Relaxed structures from a DFT study of Ru(C6H6)(tmm) adsorbed on Ru(0001) precovered with 7.5 CO per nm²

They can include metastable forms and reference structures, such as a clean host or a free molecule. Learned potentials proposed many of the starting structures, and made any amorphous part.

A slab (C22H12O12Ru101), relaxed in rev-vdW-DF2 with the first 50 atoms held:
147
Lattice="13.5531 0 0 -6.7765 11.7373 0 0 0 27.5" pbc="T T F"
Ru 0 1.565 6
Ru 2.711 1.565 6
Ru 5.421 1.565 6
Ru 8.132 1.565 6
Ru 10.842 1.565 6
Ru -1.355 3.912 6
Ru 1.355 3.912 6
Ru 4.066 3.912 6
Ru 6.777 3.912 6
Ru 9.487 3.912 6
Ru -2.711 6.26 6
Ru 0 6.26 6
Ru 2.711 6.26 6
Ru 5.421 6.26 6
Ru 8.132 6.26 6
Ru -4.066 8.607 6
Ru -1.355 8.607 6
Ru 1.355 8.607 6
Ru 4.066 8.607 6
Ru 6.776 8.607 6
Ru -5.421 10.955 6
Ru -2.711 10.955 6
Ru 0 10.955 6
Ru 2.711 10.955 6
Ru 5.421 10.955 6
Ru 1.355 0.782 8.138
Ru 4.066 0.782 8.138
Ru 6.777 0.782 8.138
Ru 9.487 0.782 8.138
Ru 12.198 0.782 8.138
Ru 0 3.13 8.138
Ru 2.711 3.13 8.138
Ru 5.421 3.13 8.138
Ru 8.132 3.13 8.138
Ru 10.843 3.13 8.138
Ru -1.355 5.477 8.138
Ru 1.355 5.477 8.138
Ru 4.066 5.477 8.138
Ru 6.777 5.477 8.138
Ru 9.487 5.477 8.138
Ru -2.711 7.825 8.138
Ru 0 7.825 8.138
Ru 2.711 7.825 8.138
Ru 5.421 7.825 8.138
Ru 8.132 7.825 8.138
Ru -4.066 10.172 8.138
Ru -1.355 10.172 8.138
Ru 1.355 10.172 8.138
Ru 4.066 10.172 8.138
Ru 6.777 10.172 8.138
Ru 8.129 1.568 10.242
Ru 9.488 3.906 10.228
Ru -0.014 6.239 10.235
Ru -2.706 6.26 10.242
Ru 8.128 6.255 10.245
Ru -4.063 8.611 10.248
Ru -1.355 8.613 10.238
Ru 6.77 8.601 10.241
Ru 5.424 10.953 10.249
Ru 0.005 1.553 10.272
Ru 2.709 1.567 10.28
Ru 5.42 1.556 10.28
Ru 10.86 1.571 10.251
Ru -1.355 3.915 10.301
Ru 1.371 3.912 10.259
Ru 4.069 3.913 10.26
Ru 6.777 3.916 10.297
Ru 5.436 6.246 10.26
Ru 2.706 6.26 10.259
Ru 1.361 8.614 10.257
Ru 4.061 8.598 10.277
Ru -0.005 10.94 10.263
Ru -5.415 10.956 10.262
Ru -2.707 10.953 10.27
Ru 2.709 10.957 10.255
Ru 5.438 7.833 12.348
Ru -4.072 10.172 12.3
Ru 6.759 10.158 12.348
Ru 1.367 0.763 12.393
Ru 4.075 0.787 12.387
Ru 6.795 0.781 12.351
Ru 9.495 0.846 12.406
Ru 12.194 0.781 12.353
Ru 0.009 3.127 12.357
Ru 2.7 3.109 12.402
Ru 5.417 3.098 12.357
Ru 8.149 3.117 12.379
Ru 10.84 3.124 12.387
Ru -1.343 5.476 12.384
Ru 1.369 5.493 12.355
Ru 9.488 5.476 12.38
Ru 0.006 7.782 12.397
Ru -2.697 7.856 12.42
Ru 2.7 7.862 12.361
Ru 8.105 7.868 12.43
Ru -1.335 10.168 12.365
Ru 4.034 5.499 12.458
Ru 6.785 5.472 12.479
Ru 1.38 10.16 12.454
Ru 4.054 10.159 12.466
C 6.838 3.771 13.81
C -1.334 3.875 13.786
C 5.359 6.237 13.842
C -0.001 10.911 13.809
C 5.423 10.868 13.82
C 2.674 5.706 13.94
C 2.79 9.55 13.969
C -2.696 8.331 14.246
C 9.49 1.137 14.287
C 9.476 5.482 14.286
C 0.112 7.583 14.286
C 7.857 8.252 14.265
C 1.953 0.183 14.582
C 4.178 1.419 14.61
C 1.999 2.726 14.62
C 3.417 0.181 14.679
C 1.259 1.46 14.672
C 3.45 2.688 14.713
H 5.222 1.401 14.928
H 0.205 1.476 14.948
H 1.476 3.625 14.946
H -5.364 11.024 14.89
H -2.841 10.996 14.937
H 3.998 3.586 14.994
O 6.695 3.644 14.992
O -1.258 3.865 14.982
O 5.438 6.467 15.009
O -0.131 11.064 14.991
O 5.577 11.073 14.99
O 2.556 5.766 15.118
O 2.743 9.379 15.137
O 9.488 1.279 15.434
O 9.468 5.485 15.439
O 0.172 7.491 15.434
O 7.744 8.501 15.393
O -2.718 8.62 15.372
Ru 2.707 1.418 16.379
C 3.087 0.055 18.025
C 1.355 1.73 18.047
H 0.574 0.97 18.113
H 4.737 2.161 18.136
C 3.672 2.392 18.058
H 1.022 2.766 18.142
H 3.405 3.446 18.149
H -4.421 10.984 18.09
H -2.642 11.494 18.099
C 2.704 1.387 18.412

A slab (C22H12O12Ru101), relaxed in rev-vdW-DF2 with the first 50 atoms held:
147
Lattice="13.5531 0 0 -6.7765 11.7373 0 0 0 27.5" pbc="T T F"
Ru 0 1.565 6
Ru 2.711 1.565 6
Ru 5.421 1.565 6
Ru 8.132 1.565 6
Ru 10.842 1.565 6
Ru -1.355 3.912 6
Ru 1.355 3.912 6
Ru 4.066 3.912 6
Ru 6.777 3.912 6
Ru 9.487 3.912 6
Ru -2.711 6.26 6
Ru 0 6.26 6
Ru 2.711 6.26 6
Ru 5.421 6.26 6
Ru 8.132 6.26 6
Ru -4.066 8.607 6
Ru -1.355 8.607 6
Ru 1.355 8.607 6
Ru 4.066 8.607 6
Ru 6.776 8.607 6
Ru -5.421 10.955 6
Ru -2.711 10.955 6
Ru 0 10.955 6
Ru 2.711 10.955 6
Ru 5.421 10.955 6
Ru 1.355 0.782 8.138
Ru 4.066 0.782 8.138
Ru 6.777 0.782 8.138
Ru 9.487 0.782 8.138
Ru 12.198 0.782 8.138
Ru 0 3.13 8.138
Ru 2.711 3.13 8.138
Ru 5.421 3.13 8.138
Ru 8.132 3.13 8.138
Ru 10.843 3.13 8.138
Ru -1.355 5.477 8.138
Ru 1.355 5.477 8.138
Ru 4.066 5.477 8.138
Ru 6.777 5.477 8.138
Ru 9.487 5.477 8.138
Ru -2.711 7.825 8.138
Ru 0 7.825 8.138
Ru 2.711 7.825 8.138
Ru 5.421 7.825 8.138
Ru 8.132 7.825 8.138
Ru -4.066 10.172 8.138
Ru -1.355 10.172 8.138
Ru 1.355 10.172 8.138
Ru 4.066 10.172 8.138
Ru 6.777 10.172 8.138
Ru 8.13 1.567 10.247
Ru 10.856 1.581 10.249
Ru 9.493 3.902 10.244
Ru 0.003 6.247 10.243
Ru -2.7 6.267 10.23
Ru 8.131 6.268 10.249
Ru -1.365 8.612 10.241
Ru 5.409 10.954 10.23
Ru 0.012 1.562 10.258
Ru 2.706 1.563 10.277
Ru 5.42 1.559 10.27
Ru -1.352 3.912 10.298
Ru 1.364 3.916 10.279
Ru 4.074 3.922 10.257
Ru 6.788 3.904 10.258
Ru 2.714 6.266 10.257
Ru 5.426 6.267 10.272
Ru -4.061 8.611 10.294
Ru 1.35 8.612 10.255
Ru 4.067 8.619 10.264
Ru 6.788 8.6 10.253
Ru -5.423 10.971 10.26
Ru -2.708 10.959 10.27
Ru 0.006 10.954 10.253
Ru 2.723 10.952 10.264
Ru 5.415 3.123 12.343
Ru 1.376 0.78 12.399
Ru 4.075 0.8 12.388
Ru 6.784 0.77 12.354
Ru 12.179 0.765 12.398
Ru 9.47 0.852 12.418
Ru 0.011 3.132 12.361
Ru 2.712 3.141 12.377
Ru 8.133 3.13 12.37
Ru 10.84 3.136 12.389
Ru -1.347 5.49 12.381
Ru 1.358 5.494 12.357
Ru 4.045 5.486 12.362
Ru 9.501 5.478 12.38
Ru -2.69 7.823 12.389
Ru -0.048 7.794 12.404
Ru 5.46 7.824 12.369
Ru 8.144 7.825 12.392
Ru 4.056 10.148 12.36
Ru 6.748 10.143 12.395
Ru -4.058 10.178 12.353
Ru -1.352 10.164 12.355
Ru 1.379 10.167 12.445
Ru 6.768 5.485 12.493
Ru 2.713 7.851 12.452
C 6.832 3.895 13.82
C -1.307 3.963 13.786
C 2.745 6.332 13.822
C -3.984 8.622 13.791
C 0.005 10.916 13.799
C 2.697 9.349 13.929
C 6.125 6.593 14.006
C 6.516 9.779 14.241
C 12.022 0.689 14.277
C 9.145 1.182 14.262
C 9.498 5.48 14.29
C -0.29 7.651 14.287
C 2.008 0.482 14.636
C 4.324 1.542 14.583
C 2.25 3.009 14.623
C 3.471 0.364 14.677
C 1.431 1.808 14.75
C 3.692 2.86 14.696
H 5.368 1.45 14.884
H 4.304 3.729 14.935
H 1.813 3.958 14.935
H -2.859 11.143 14.943
H 0.388 1.931 15.024
O 6.739 3.682 14.996
O -1.253 3.899 14.982
O 2.709 6.125 15
O -4.026 8.734 14.984
O -0.18 10.997 14.98
H -5.346 11.365 14.984
O 2.834 9.464 15.1
O 5.952 6.721 15.164
O 11.969 0.663 15.435
O 8.956 1.348 15.392
O 9.487 5.479 15.442
O -0.405 7.581 15.435
O 6.424 9.614 15.384
Ru 2.899 1.683 16.395
C 3.952 2.667 18.016
H 4.313 0.015 18.117
C 3.276 0.353 18.065
C 1.613 2.099 18.088
H 5.009 2.397 18.061
H 3.729 3.733 18.085
H 0.803 1.374 18.198
H 1.325 3.149 18.165
H -4.26 11.314 18.176
C 2.958 1.71 18.425

A slab (C22H12O12Ru101), relaxed in rev-vdW-DF2 with the first 50 atoms held:
147
Lattice="13.5531 0 0 -6.7765 11.7373 0 0 0 27.5" pbc="T T F"
Ru 0 1.565 6
Ru 2.711 1.565 6
Ru 5.421 1.565 6
Ru 8.132 1.565 6
Ru 10.842 1.565 6
Ru -1.355 3.912 6
Ru 1.355 3.912 6
Ru 4.066 3.912 6
Ru 6.777 3.912 6
Ru 9.487 3.912 6
Ru -2.711 6.26 6
Ru 0 6.26 6
Ru 2.711 6.26 6
Ru 5.421 6.26 6
Ru 8.132 6.26 6
Ru -4.066 8.607 6
Ru -1.355 8.607 6
Ru 1.355 8.607 6
Ru 4.066 8.607 6
Ru 6.776 8.607 6
Ru -5.421 10.955 6
Ru -2.711 10.955 6
Ru 0 10.955 6
Ru 2.711 10.955 6
Ru 5.421 10.955 6
Ru 1.355 0.782 8.138
Ru 4.066 0.782 8.138
Ru 6.777 0.782 8.138
Ru 9.487 0.782 8.138
Ru 12.198 0.782 8.138
Ru 0 3.13 8.138
Ru 2.711 3.13 8.138
Ru 5.421 3.13 8.138
Ru 8.132 3.13 8.138
Ru 10.843 3.13 8.138
Ru -1.355 5.477 8.138
Ru 1.355 5.477 8.138
Ru 4.066 5.477 8.138
Ru 6.777 5.477 8.138
Ru 9.487 5.477 8.138
Ru -2.711 7.825 8.138
Ru 0 7.825 8.138
Ru 2.711 7.825 8.138
Ru 5.421 7.825 8.138
Ru 8.132 7.825 8.138
Ru -4.066 10.172 8.138
Ru -1.355 10.172 8.138
Ru 1.355 10.172 8.138
Ru 4.066 10.172 8.138
Ru 6.777 10.172 8.138
Ru 2.715 1.58 10.238
Ru 4.054 3.902 10.243
Ru -2.737 6.263 10.237
Ru 0.008 6.267 10.248
Ru 2.714 6.256 10.248
Ru 5.433 6.273 10.239
Ru -1.343 8.602 10.227
Ru -5.413 10.943 10.242
Ru -0.009 10.965 10.247
Ru -0.01 1.562 10.254
Ru 5.418 1.556 10.264
Ru 8.134 1.558 10.264
Ru 10.839 1.568 10.29
Ru -1.346 3.915 10.268
Ru 1.358 3.901 10.268
Ru 6.784 3.916 10.254
Ru 9.491 3.914 10.269
Ru 8.131 6.264 10.308
Ru -4.064 8.618 10.29
Ru 1.354 8.595 10.251
Ru 4.065 8.618 10.257
Ru 6.776 8.604 10.257
Ru 2.717 10.948 10.267
Ru -2.716 10.955 10.291
Ru 5.42 10.967 10.253
Ru 6.784 0.771 12.309
Ru 12.211 0.773 12.316
Ru 8.158 3.109 12.344
Ru -0.021 7.84 12.343
Ru 9.504 0.746 12.382
Ru 1.377 0.781 12.412
Ru 4.07 0.778 12.391
Ru 0.007 3.128 12.359
Ru 2.73 3.125 12.384
Ru 5.424 3.1 12.425
Ru 10.89 3.141 12.394
Ru -1.386 5.525 12.399
Ru 1.362 5.508 12.436
Ru 4.12 5.466 12.385
Ru 6.763 5.48 12.37
Ru 9.502 5.468 12.363
Ru -2.666 7.832 12.369
Ru 2.696 7.802 12.436
Ru 5.42 7.823 12.372
Ru -4.084 10.17 12.407
Ru -1.334 10.168 12.379
Ru 1.313 10.178 12.397
Ru 4.073 10.17 12.361
Ru 6.772 10.165 12.417
Ru 8.118 7.812 12.49
C 1.355 3.997 13.81
C 8.013 6.202 13.829
C -3.945 8.626 13.825
C 3.943 8.622 13.82
C -2.07 11.297 13.924
C 1.556 6.92 13.951
C 1.601 0.835 14.293
C 5.451 2.732 14.271
C 4.345 5.497 14.278
C -1.439 5.862 14.257
C 0.994 10.062 14.256
C 6.731 10.08 14.307
C 8.719 2.874 14.544
C 9.928 0.621 14.643
C 8.698 1.416 14.638
C 11.28 2.749 14.625
C 10.033 3.515 14.606
H 7.751 0.919 14.859
C 11.179 1.321 14.876
H -1.357 3.253 14.936
H 7.869 3.442 14.935
H 10.061 4.573 14.859
O 1.272 3.822 14.99
O 8.112 6.026 15.01
O -3.876 8.658 15.014
O 4.07 8.748 15.001
H 3.096 11.317 14.957
H 12.078 0.748 15.125
O 1.403 7.015 15.118
O -2.087 11.29 15.106
O 1.706 0.863 15.444
O 5.528 2.526 15.412
O 4.451 5.532 15.426
O -1.477 5.999 15.409
O 0.856 10.035 15.408
O 6.698 10.058 15.463
Ru 9.906 2.128 16.394
C 9.965 3.527 18.048
H 11.102 0.32 18.14
C 11.097 1.409 18.057
C 8.698 1.46 18.063
H 12.071 1.898 18.126
H 7.745 1.992 18.122
H 9.059 4.136 18.106
H 10.907 4.072 18.129
H 8.641 0.374 18.16
C 9.915 2.139 18.426

A slab (C22H12O12Ru101), relaxed in rev-vdW-DF2 with the first 50 atoms held:
147
Lattice="13.5531 0 0 -6.7765 11.7373 0 0 0 27.5" pbc="T T F"
Ru 0 1.565 6
Ru 2.711 1.565 6
Ru 5.421 1.565 6
Ru 8.132 1.565 6
Ru 10.842 1.565 6
Ru -1.355 3.912 6
Ru 1.355 3.912 6
Ru 4.066 3.912 6
Ru 6.777 3.912 6
Ru 9.487 3.912 6
Ru -2.711 6.26 6
Ru 0 6.26 6
Ru 2.711 6.26 6
Ru 5.421 6.26 6
Ru 8.132 6.26 6
Ru -4.066 8.607 6
Ru -1.355 8.607 6
Ru 1.355 8.607 6
Ru 4.066 8.607 6
Ru 6.776 8.607 6
Ru -5.421 10.955 6
Ru -2.711 10.955 6
Ru 0 10.955 6
Ru 2.711 10.955 6
Ru 5.421 10.955 6
Ru 1.355 0.782 8.138
Ru 4.066 0.782 8.138
Ru 6.777 0.782 8.138
Ru 9.487 0.782 8.138
Ru 12.198 0.782 8.138
Ru 0 3.13 8.138
Ru 2.711 3.13 8.138
Ru 5.421 3.13 8.138
Ru 8.132 3.13 8.138
Ru 10.843 3.13 8.138
Ru -1.355 5.477 8.138
Ru 1.355 5.477 8.138
Ru 4.066 5.477 8.138
Ru 6.777 5.477 8.138
Ru 9.487 5.477 8.138
Ru -2.711 7.825 8.138
Ru 0 7.825 8.138
Ru 2.711 7.825 8.138
Ru 5.421 7.825 8.138
Ru 8.132 7.825 8.138
Ru -4.066 10.172 8.138
Ru -1.355 10.172 8.138
Ru 1.355 10.172 8.138
Ru 4.066 10.172 8.138
Ru 6.777 10.172 8.138
Ru 8.13 1.566 10.247
Ru 10.856 1.579 10.25
Ru 9.498 3.899 10.248
Ru 0.001 6.248 10.24
Ru -2.703 6.265 10.229
Ru 2.716 6.268 10.249
Ru 5.422 6.256 10.249
Ru 8.128 6.271 10.249
Ru -1.365 8.612 10.24
Ru 6.795 8.609 10.248
Ru 5.407 10.945 10.232
Ru 0.006 10.955 10.249
Ru 0.013 1.561 10.258
Ru 2.707 1.56 10.278
Ru 5.424 1.558 10.265
Ru -1.355 3.91 10.298
Ru 1.362 3.913 10.274
Ru 4.065 3.919 10.265
Ru 6.784 3.915 10.29
Ru -4.065 8.607 10.294
Ru 1.353 8.605 10.261
Ru 4.07 8.622 10.273
Ru 2.726 10.949 10.27
Ru -5.421 10.97 10.261
Ru -2.707 10.959 10.271
Ru 1.384 0.775 12.405
Ru 4.081 0.8 12.383
Ru 6.787 0.764 12.353
Ru 9.474 0.843 12.423
Ru 12.18 0.767 12.399
Ru 0.012 3.131 12.36
Ru 2.705 3.139 12.372
Ru 5.419 3.121 12.363
Ru 8.131 3.125 12.375
Ru 10.84 3.136 12.391
Ru -1.346 5.489 12.379
Ru 1.349 5.489 12.353
Ru 4.053 5.487 12.357
Ru 6.78 5.471 12.383
Ru 9.492 5.476 12.389
Ru -2.693 7.819 12.381
Ru -0.051 7.794 12.404
Ru 2.714 7.846 12.445
Ru 5.469 7.771 12.425
Ru 8.142 7.813 12.388
Ru -4.057 10.178 12.356
Ru -1.35 10.16 12.352
Ru 1.378 10.16 12.45
Ru 4.053 10.161 12.375
Ru 6.757 10.151 12.391
C 6.783 3.917 13.786
C -1.303 3.963 13.785
C 2.689 6.287 13.802
C -3.975 8.624 13.786
C 0.007 10.916 13.801
C 2.677 9.379 13.925
C 5.595 7.218 14.241
C 11.971 0.737 14.274
C 9.106 1.202 14.255
C 9.503 5.481 14.297
C -0.303 7.65 14.286
C 6.6 9.921 14.261
C 2.116 0.454 14.631
C 4.374 1.635 14.563
C 2.222 2.989 14.616
C 3.583 0.413 14.666
C 1.467 1.746 14.746
C 3.673 2.917 14.684
H 5.421 1.593 14.866
H 4.238 3.817 14.925
H 1.738 3.914 14.928
H -2.699 11.219 14.94
H 0.423 1.811 15.037
O -1.24 3.899 14.98
O 6.729 3.859 14.983
O 2.656 6.1 14.986
O -4.023 8.724 14.979
O -0.184 10.995 14.982
H -5.182 11.309 14.991
O 2.835 9.461 15.097
O 11.893 0.742 15.431
O 8.895 1.378 15.38
O 9.505 5.483 15.45
O 5.641 6.93 15.363
O -0.422 7.581 15.433
O 6.557 9.829 15.416
Ru 2.952 1.703 16.385
H 5.006 2.59 18.043
C 3.929 2.769 18.001
H 4.512 0.16 18.094
C 3.45 0.408 18.051
C 1.647 2.009 18.087
H 3.617 3.813 18.072
H 0.902 1.218 18.198
H 1.271 3.031 18.168
H -4.017 11.307 18.169
C 3.021 1.733 18.415

A slab (C22H12O12Ru101), relaxed in rev-vdW-DF2 with the first 50 atoms held:
147
Lattice="13.5531 0 0 -6.7765 11.7373 0 0 0 27.5" pbc="T T F"
Ru 0 1.565 6
Ru 2.711 1.565 6
Ru 5.421 1.565 6
Ru 8.132 1.565 6
Ru 10.842 1.565 6
Ru -1.355 3.912 6
Ru 1.355 3.912 6
Ru 4.066 3.912 6
Ru 6.777 3.912 6
Ru 9.487 3.912 6
Ru -2.711 6.26 6
Ru 0 6.26 6
Ru 2.711 6.26 6
Ru 5.421 6.26 6
Ru 8.132 6.26 6
Ru -4.066 8.607 6
Ru -1.355 8.607 6
Ru 1.355 8.607 6
Ru 4.066 8.607 6
Ru 6.776 8.607 6
Ru -5.421 10.955 6
Ru -2.711 10.955 6
Ru 0 10.955 6
Ru 2.711 10.955 6
Ru 5.421 10.955 6
Ru 1.355 0.782 8.138
Ru 4.066 0.782 8.138
Ru 6.777 0.782 8.138
Ru 9.487 0.782 8.138
Ru 12.198 0.782 8.138
Ru 0 3.13 8.138
Ru 2.711 3.13 8.138
Ru 5.421 3.13 8.138
Ru 8.132 3.13 8.138
Ru 10.843 3.13 8.138
Ru -1.355 5.477 8.138
Ru 1.355 5.477 8.138
Ru 4.066 5.477 8.138
Ru 6.777 5.477 8.138
Ru 9.487 5.477 8.138
Ru -2.711 7.825 8.138
Ru 0 7.825 8.138
Ru 2.711 7.825 8.138
Ru 5.421 7.825 8.138
Ru 8.132 7.825 8.138
Ru -4.066 10.172 8.138
Ru -1.355 10.172 8.138
Ru 1.355 10.172 8.138
Ru 4.066 10.172 8.138
Ru 6.777 10.172 8.138
Ru 2.721 1.549 10.249
Ru 5.411 1.557 10.244
Ru 8.151 1.575 10.237
Ru 4.065 3.917 10.245
Ru -2.695 6.253 10.225
Ru 5.427 6.261 10.23
Ru -4.064 8.62 10.241
Ru -1.358 8.612 10.24
Ru 4.074 8.599 10.246
Ru 2.702 10.968 10.249
Ru -0.003 1.562 10.273
Ru 10.839 1.56 10.271
Ru -1.347 3.919 10.285
Ru 1.351 3.912 10.262
Ru 6.772 3.917 10.261
Ru 9.49 3.918 10.302
Ru 0.004 6.251 10.265
Ru 2.696 6.257 10.253
Ru 8.135 6.256 10.259
Ru 1.363 8.618 10.271
Ru 6.769 8.615 10.255
Ru 0.005 10.943 10.26
Ru -5.415 10.953 10.297
Ru -2.707 10.965 10.283
Ru 5.43 10.963 10.269
Ru 9.495 0.767 12.317
Ru 2.734 7.82 12.299
Ru 5.419 7.827 12.304
Ru 1.358 10.159 12.349
Ru 1.366 0.801 12.375
Ru 4.089 0.808 12.379
Ru 6.831 0.806 12.417
Ru 12.179 0.762 12.359
Ru -0.016 3.12 12.38
Ru 2.7 3.123 12.418
Ru 5.413 3.12 12.41
Ru 10.824 3.145 12.393
Ru 8.114 3.151 12.352
Ru -1.367 5.489 12.361
Ru 1.371 5.48 12.372
Ru 4.074 5.518 12.428
Ru 6.787 5.478 12.37
Ru 9.48 5.491 12.357
Ru -2.742 7.803 12.39
Ru 8.095 7.839 12.423
Ru 4.054 10.13 12.425
Ru -1.322 10.159 12.44
Ru 6.76 10.155 12.37
Ru 0.001 7.85 12.453
Ru -4.052 10.156 12.462
C 8.187 4.785 13.814
C 0.146 6.38 13.83
C -5.437 10.968 13.782
C -0.025 9.272 13.941
C -2.526 10.996 13.857
C 7.302 0.75 14.246
C 5.489 3.121 14.306
C 2.558 3.179 14.289
C 4.117 5.954 14.272
C -2.856 7.64 14.278
C 7.608 7.859 14.26
C 3.949 9.788 14.273
C 10.475 2.644 14.614
C -0.605 3.26 14.604
C -2.019 3.644 14.643
C 12.224 0.826 14.661
C -0.299 1.851 14.741
C 10.848 1.256 14.813
H 9.474 2.944 14.918
H -2.277 4.677 14.886
H 10.073 0.517 15.026
H 0.716 1.536 14.972
H 0.117 3.994 14.961
O 8.179 4.747 15.01
O 0.089 6.171 15.008
O -5.553 10.956 14.978
O -2.584 11.176 15.031
H 5.724 11.56 14.978
O 0.13 9.408 15.106
O 7.587 0.731 15.373
O 2.453 3.221 15.445
O 4.136 6.194 15.406
O -2.894 7.532 15.429
O 7.337 7.861 15.385
O 3.895 9.619 15.423
O 5.55 3.133 15.459
Ru 11.885 2.274 16.415
H 10.862 0.333 18.125
C 10.751 1.417 18.052
C -0.419 1.731 18.097
H 9.729 1.797 18.108
C -1.898 3.646 18.08
H 10.658 4.085 18.148
H -0.243 0.657 18.181
H 0.465 2.366 18.182
H -1.063 4.344 18.166
C 11.843 2.266 18.447
